Calculated properties

Within r²SCAN+rVV10//rev-vdW-DF2, the fragmentation of surface-bound Mo(NH)(CO)3 into surface-bound Mo(CO)3 and NH on the (001) face of beta-Mo2N terminated by molybdenum and nitrogen (remark: this method puts whole depositions too far uphill) is found to have a reaction energy for separately adsorbed reactants and products of 0.14 eV.
Within RPBE//r²SCAN+rVV10, the ligand transfer F* + TiCl4 → Cl* + TiFCl3, which hands Cl to a top Al atom (originally bonded to 5 F) on 5-fold site of α-AlF3(01-12) (1.92 nm² surface cell) (remark: not checked against measurements; the ligand ends on another atom) is found to have an overall reaction energy, separated reactants to separated products of 0.17 eV and a desorption energy (E_des) of the gas-phase product of -1.06 eV.
The reaction SiMe(NMe2)3 → SiMe(NMe2)2* + NMe2* (SiMe(NMe2)3 = tris(dimethylamino)(methyl)silane) on clean molybdenum (110) surface (1.12 nm² supercell) was studied in RPBE//r²SCAN+rVV10 (remark: not checked against measurements), where its ΔE_rxn (separated reactants → adsorbed products, surface annealed) equals -0.51 eV.
The reaction Mo(MeCp)(CO)2(NO) → Mo(MeCp)(CO)(NO)* + CO* (Mo(MeCp)(CO)2(NO) = dicarbonyl(methylcyclopentadienyl)(nitrosyl)molybdenum) on clean ruthenium (0001) surface (1.01 nm² supercell) was studied in r²SCAN+rVV10 (remark: not checked against measurements), where its ΔE_rxn (separated reactants → adsorbed products, surface annealed) equals -5.41 eV.
Within r²SCAN+rVV10//rev-vdW-DF2, cyclo[CH2CH2CH2CH2CHCH]* → cyclo[CH2CH2CH2CHCHCH]* + H* on Si-terminated tetragonal MoSi2(112) (remark: not checked against measurements) is found to have a reaction energy for separately adsorbed reactants and products of -0.15 eV.
The reaction Si-O + HF → Si-F + H-O of one molecule with one Si-O bond in organosilicate glass (SiCOH) with CH2 as a quarter of its bridges (modelled as Si32C16O48H32) (mean over 3 typical bonds) was studied in rev-vdW-DF2 on r²SCAN+rVV10 geometries (remark: the same calculation in r2SCAN+rVV10 missed its lab check on reaction energies; the glass is a bond-switching model), where its reaction energy relative to the gas-phase molecule and the pristine glass (negative = exothermic) equals 0.42 eV.
Within r²SCAN+rVV10//rev-vdW-DF2, decomposition of adsorbed CH2CCCH to adsorbed CH2CC and adsorbed CH on the Rh(211) surface (remark: not checked against measurements; the slab's lower magnetic state isn't used) is found to have a reaction energy for separately adsorbed reactants and products of -0.68 eV.
Within r²SCAN+rVV10//rev-vdW-DF2, the reaction AlH2(CH2CHCH2)* → AlH2* + CH2CHCH2* on Al/Rh-terminated RhAl(110) (remark: this method puts whole depositions too far uphill) is found to have a reaction energy for separately adsorbed reactants and products of -0.12 eV.
The reaction H* + H* → H2(g) (recombinative desorption) at two top atoms that surface each other across a trough (Si-H and Ge-H) on Si(110) surface with H termination (1.25 nm² surface cell) was studied in HSE06-D3(BJ)//r²SCAN+rVV10 (remark: not checked against measurements), where its reaction energy ΔEr to the isolated products equals 2.06 eV, its reaction energy, final state = products on the surface before desorption equals 2.01 eV and its E_des of the gaseous product equals 0.05 eV.
Within ωB97M-V//r²SCAN+rVV10, the reaction Ru(C6H6)(chd) → Ru(C6H6)* + chd (Ru(C6H6)(chd) = (benzene)(1,3-cyclohexadiene)ruthenium) at a full inhibitor layer of (dimethylamino)trimethylsilane (bound by SiMe3(NMe2) + H* → SiC3H9* + C2H7N; 2.8 per nm²) on amorphous SiO2 surface bearing 4.1 OH groups per nm² (1.45 nm² supercell) (remark: not checked against measurements; a spectator ligand has slipped on or left its metal; one patch of a glass that a learned potential made; the slab has a lower form) is found to have an overall reaction energy, separated reactants to separated products of 3.08 eV.
Within r²SCAN+rVV10, the reaction P (second layer) + Si (top layer) → P (top layer) + Si (second layer) (direct exchange between the top two layers; the two bonded atoms swap places directly, with no adatom or vacancy to help) on clean Si(001)-2×1 (2.36 nm² cell) (remark: not checked against measurements; a bare dimer is flat rather than buckled in some state) is found to have a reaction energy for forming the product at the most favourable site found of -0.77 eV.
The reaction Cl* + H* → HCl(g) (recombinative desorption) at neighbouring atoms of two dimers in one row (Si-Cl and Si-H) on otherwise H-passivated Si(001) 2×1 strained −1.5% in plane (2.29 nm² surface cell) was studied in r²SCAN+rVV10 (remark: not checked against measurements), where its reaction energy ΔEr to the isolated products equals 3.18 eV.
Within r²SCAN+rVV10, the reaction Si-O + HF → Si-F + H-O of one molecule with one Si-O bond in amorphous SiOCN with 11% H (modelled as Si40O40N18C10H14) (at one 1.65 Å bond picked for a low transition state, with the attacked Si bonded to 1 O, 2 N and 1 C, and the leaving O to 2 Si at an angle of 121° to the bond) (remark: this method missed its lab check on reaction energies; the glass is a bond-switching model) is found to have a reaction energy relative to the gas-phase molecule and the pristine glass (negative = exothermic) of -0.37 eV.
the dissociation of adsorbed Ta(N(CH3)2)4 into adsorbed Ta(N(CH3)2)3 and N(CH3)2 on Al-terminated Al3Ta(110) was studied in r²SCAN+rVV10//rev-vdW-DF2 (remark: this method puts whole depositions too far uphill), where its reaction energy for separately adsorbed reactants and products equals -1.01 eV.
Within rev-vdW-DF2//r²SCAN+rVV10, the reaction O-H* + HfCp(NMe2)3 → O-Hf(C5H5)(NMe2)2* + HNMe2 (HfCp(NMe2)3 = (cyclopentadienyl)tris(dimethylamido)hafnium) at a full inhibitor layer of butylphosphonic acid (bound by BuPO3H2 + OH* → PC4H10O3* + H2O; 3.3 per nm²), less one molecule per cell, on amorphous HfO2 surface bearing 6.7 OH groups per nm² (1.19 nm² supercell) (remark: not checked against measurements; one patch of a glass that a learned potential made) is found to have a reaction energy to the adsorbed products, relative to the separated reactants of -1.02 eV and an overall reaction energy, separated reactants to separated products of -0.94 eV.
Cl atom transfer from adsorbed TiCl3 to the Al-terminated Al3Ti(110) surface, leaving TiCl2* was studied in optB88-vdW//rev-vdW-DF2 (remark: this method puts whole depositions too far uphill), where its reaction energy for separately adsorbed reactants and products equals 0.28 eV.
Within r²SCAN+rVV10, the reaction Hf(NMe2)4 → C8H23HfN4* + H* (by C-H scission; Hf(NMe2)4 = tetrakis(dimethylamido)hafnium) at a full inhibitor layer of butyl(dimethylamino)dimethylsilane (bound by SiMe2(nBu)(NMe2) → SiC8H20N* + ½ H2; 1.3 per nm²), less one molecule per cell, on clean copper (111) surface (1.48 nm² supercell) (remark: not checked against measurements; no path to this product was searched) is found to have a reaction energy to the adsorbed products, relative to the separated reactants of -1.17 eV.
H atom transfer from adsorbed NH2 to the Si-terminated NbSi2(10-12) surface, leaving NH* was studied in rev-vdW-DF2 (remark: not checked against measurements; the surface itself rearranges), where its reaction energy for separately adsorbed reactants and products equals -0.20 eV.
The reaction Mo(CO)6 → Mo(CO)5* + CO at a full inhibitor layer of acetylacetone (enol) (bound by Hacac + OH* → C5H7O2* + H2O; 3.6 per nm²) on amorphous Al2O3 with 7.2 OH per nm² (1.11 nm² cell) was studied in optB88-vdW//r²SCAN+rVV10 (remark: not checked against measurements; a surface atom is drawn up, over an unknown barrier; one patch of a glass that a learned potential made; the slab has a lower form), where its reaction energy to the adsorbed products, relative to the separated reactants equals 1.01 eV and its overall reaction energy, separated reactants to separated products equals 1.03 eV.
The reaction SiPh(OMe)3 → SiPh(OMe)2* + OMe* (SiPh(OMe)3 = trimethoxy(phenyl)silane) on clean TiN(100) surface (1.16 nm² supercell) was studied in r²SCAN+rVV10 (remark: not checked against measurements), where its reaction energy to the adsorbed products, relative to the separated reactants equals -1.95 eV.
cyclo[CCCH2CHCCHCH2CH]* + * → cyclo[CCCH2CHCCCH2CH]* + H* over Ir(111) was studied in r²SCAN+rVV10//rev-vdW-DF2 (remark: not checked against measurements), where its reaction energy for separately adsorbed reactants and products equals -0.22 eV.
The reaction N-H* + SiH3(NSi2H6) → N-SiH3* + disilazane on amorphous Si3N4 film surface with NH2 and NH site densities of 4.3 and 4.3 nm⁻², respectively (1.16 nm² supercell) was studied in rev-vdW-DF2//r²SCAN+rVV10 (remark: not checked against measurements; its edge-sharing tetrahedra may be unusually reactive; one patch of a glass that a learned potential made; the slab has a lower form), where its reaction energy to the adsorbed products, relative to the separated reactants equals -0.69 eV, its overall reaction energy, separated reactants to separated products equals -0.25 eV and its product desorption energy equals 0.44 eV.
the reaction SiBrCH3* → SiCH3* + Br* on Si-terminated Mo3Si(110) was studied in r²SCAN+rVV10//rev-vdW-DF2 (remark: not checked against measurements), where its reaction energy for separately adsorbed reactants and products equals -0.12 eV.